Calculated properties

| compound | symmetry | system | theory | remark | result |
|---|---|---|---|---|---|
| 2H-AlN | - | (Li_Al + Mg_Al) complex, charge 0, spin 3/2, about Cs symmetry, nucleus: Al with 4 N at 1.86 to 1.89 Å, 1.86 Å from the atom with the most spin, mean of 2 alike | DFT-HSE06 | - | quadrupole coupling eQVzz/h of ²⁷Al 2.12 MHz; field-gradient asymmetry η 0.81; net spin on the atom (in its Voronoi cell) -0.001 electrons; net s spin on the atom (in its PAW sphere) -0.003 electrons; net p spin on the atom (in its PAW sphere) -0.005 electrons; net d spin on the atom (in its PAW sphere) 0.004 electrons |
| alpha-Al2O3 | R-3c | Cl on O's site next to interstitial O, charge 0, spin 1/2, about C1 symmetry, nucleus: Al with 7 O at 1.86 to 2.17 Å, 1.86 Å from the atom with the most spin | DFT-HSE06 | this charge is never the stable one | quadrupole coupling eQVzz/h of ²⁷Al 1.48 MHz; field-gradient asymmetry η 0.25; net spin on the atom (in its Voronoi cell) -0.008 electrons; net s spin on the atom (in its PAW sphere) -0.004 electrons; net p spin on the atom (in its PAW sphere) -0.004 electrons |